When Al₂CrTe₄ (P3̄m1) is calculated with r²SCAN, the theoretical density is 4.72 g/cm^3, the cohesive energy of the solid is 3.30 eV atom⁻¹ and the density of states at the Fermi level is 0.291 per eV per atom.